DFT results

formula; space group; functional; formation energy from the elements [eV/atom]
VCrSi4; P4/mmm; DFT-r2SCAN; -0.32